Simulation summary

formula & space group & system & theory & remark & result \\
\hline
ilmenite-type MnGeO3 & - & boron incorporated on the germanium sublattice, substitution level 1/8 & DFT-PBEsol & doubtful: the moment doesn't fit the electron count, so bands are partly filled on this k-mesh & M_tot per cell 0.528 μB; highest spin moment of any atom 4.331 μB \\
MgScAlO4 & R3m & neutral Sc interstitial, under +0.5% of biaxial strain in the (0001) plane (on the ordered crystal's own axes), 28-atom cell & DFT (LDA) & doubtful & M_tot per cell 0.189 μB; highest spin moment of any atom 0.097 μB \\
RbAgHfTe3 & P21/m & - & DFT-PBEsol & - & computed band-gap energy 0.15 eV \\
Al2InGaTe2Se2 & C2 & - & DFT-PBEsol & doubtful: the cell and its end members may not have kept one structure & enthalpy of mixing ΔH_mix from the C2 end members In3GaTe2Se2 and Al3GaTe2Se2 -54.69 meV atom⁻¹ \\
ZrTiS2 & P4mm & (110) surface, 4.9 Å film & DFT (LDA) & doubtful: it includes the strain energy of another functional's geometry & E_surf 0.78 J m⁻² \\
Al2AsPO8 & I-4 & neutral aluminum vacancy, 24-site supercell & DFT-PBEsol & - & M_tot per cell 2.997 μB; highest spin moment of any atom 0.622 μB \\
MoVTe4 & Pmma & - & rev-vdW-DF2 & - & volume per atom 24.8 Å³ per atom \\
(10-11)-oriented NaIn2 surface & P6/mmm & 13.8 Å slab & DFT-PBE & - & electron work function 3.38 eV \\
(11-20)-oriented δ-AuSn surface & P63/mmc & 6.5 Å slab & DFT (LDA) & - & electron work function 4.65 eV \\
TiCoSi & Pnma & (010) surface, 3.7 Å film & MACE-MPA-0 (machine-learned potential) & - & E_surf 2.35 J m⁻² \\
CoSb3 & Im-3 & Pt substituting for Co, 1 in 8 & DFT-HSE06 & - & M_tot per cell 3 μB; highest spin moment of any atom 0.974 μB \\
FeSe & P4/nmm & sheet, 1 layer & rev-vdW-DF2 & doubtful & formation energy from the elements -0.20 eV per atom \\